formula, system, method, remark, result
α-cristobalite SiO2(101) with 4.9 Cl per nm², "etch step (*O)3SiCl + HF(g) + HF(g) → (*O)3SiF + HCl(g) + HF(g) (HF replacing Cl, with a second HF as the proton's relay), 1.63 nm² cell", transition-state theory on HSE06-D3(BJ)//r2SCAN+rVV10 with a ωB97M-V cluster correction, r2SCAN+rVV10 missed its lab check on barriers, "log10 of the forward rate constant (s⁻¹) at 25 °C, starting from the adsorbed reactant -7.9; log10 of the forward rate constant (s⁻¹) at 250 °C, starting from the adsorbed reactant 0.2; log10 of the forward rate constant (s⁻¹) at 600 °C, starting from the adsorbed reactant 4.3"
(111)-oriented silicon with H termination (1 H per surface Si), "reaction Si-H* + ZrCl4 → Si-ZrCl3* + HCl (ligand exchange on a hydrogen-ended surface), in-plane supercell area of 1.15 nm²", transition-state theory on HSE06-D3(BJ)//r2SCAN+rVV10, not checked against measurements, log_10 k(300 °C) for barrier crossing by the adsorbed reactant (k in s⁻¹) -3.8; log_10 k(400 °C) for barrier crossing by the adsorbed reactant (k in s⁻¹) -1.4
"Si0.5Ge0.5(001)-(2×1) at the Si in-plane lattice parameter (ε = −2.0%), otherwise clean", "reaction Cl* + H* → HCl(g) (recombinative desorption) at neighbouring atoms of two dimers in one row (Si-Cl and Ge-H), A = 2.36 nm² per surface cell", transition-state theory on r2SCAN+rVV10, this method missed its lab check on barriers; one random arrangement of the alloy; the products lie above the transition state; the saddle may be that of another motion, log10 of k in 1/s for the activated step at a temperature of 400 °C -0.3; log10 of k in 1/s for the activated step at a temperature of 600 °C 2.9; log10 of k in 1/s for the activated step at a temperature of 800 °C 4.9; log10 of k in 1/s for the activated step at a temperature of 1000 °C 6.3
β-Si3N4(0001) bearing 6.0 NH2 groups and 6.0 NH groups per nm², "reaction N-SiH(NMe2)2* + N2H4 → N-SiH(NMe2)(NHNH2)* + HNMe2 (co-reactant's ligand exchange; following N-H* + SiH(NMe2)3 → N-SiH(NMe2)2* + HNMe2; the grafted Si is bonded to one NH of the surface), A = 1.50 nm² per surface cell", transition-state theory on r2SCAN+rVV10, this method missed its lab check on barriers; a higher saddle may lie on the way, "base-10 logarithm of the rate constant (s⁻¹) at 300 °C, with the adsorbed state as the initial state -0.8; base-10 logarithm of the rate constant (s⁻¹) at 400 °C, with the adsorbed state as the initial state 1.1"